Within PBE0-D3(BJ) on r2SCAN+rVV10 geometries, the reaction Si-O + HBr → Si-Br + H-O of one molecule with one Si-O bond in a-HfSiO4 (at one 1.61 Å bond picked for a low transition state, with the attacked Si bonded to 4 O, and the leaving O to 1 Si and 1 Hf at an angle of 109° to the bond) (remark: the same calculation in r2SCAN+rVV10 missed its lab check on reaction energies; a learned potential made the glass; other bonds change too; the search is unsure in glasses with a metal; the attacked bond doesn't fully break) is found to have a product-state energy with the free molecule plus empty glass as the zero of energy (negative = more stable) of 0.07 eV.
An O atom (bonded to 1 In and 2 Ga; 3.53 Å from the defect) at interstitial H (charge -1; as a hydroxyl; nearest metals Ga at 2.3 Å, Ga at 2.5 Å, In at 2.5 Å, In at 3.2 Å and In at 3.2 Å) in a-InGaO (In:Ga = 1:1) was studied in r2SCAN (remark: not checked against measurements; a learned potential made the glass; metals trap two of the electrons, and in HSE06 such forms are almost never as stable as charge +1; includes a lasting rearrangement of the glass; without the cell's charged background, about 0.2 eV higher per unit of positive charge; with the core hole its sign may differ), where its ΔE_B(O 1s, initial state) with respect to the pristine-film O average equals 0.06 eV and its initial-state O 1s core-level binding energy shift relative to the same atom in the defect-free structure equals 0.05 eV.
Within LAK on r2SCAN geometries, an O atom (bonded to 4 In; 3.78 Å from the defect) at interstitial H (charge -1; as a hydroxyl; nearest metals Zn at 2.4 Å, In at 2.6 Å, In at 2.6 Å, In at 2.7 Å and In at 2.9 Å) in amorphous In-Zn oxide (In:Zn = 5:1) (remark: such values missed their lab check; a learned potential made the glass; metals trap two of the electrons, and in HSE06 such forms are almost never as stable as charge +1; includes a lasting rearrangement of the glass) is found to have a NQCC C_Q for ¹⁷O of 2.11 MHz.
Within r2SCAN+rVV10, an O atom (bonded to C; O-C 1.16 Å) of intact adsorbed dicobalt hexacarbonyl tert-butylacetylene on bare Ge(100) p(2×2) surface with tilted dimers (coverage 0.78 per nm²) (remark: partly dissociated, with a bond stretched by over 18%) is found to have a height above the topmost non-hydrogen atom of the adsorbate-free surface of 4.9 Å.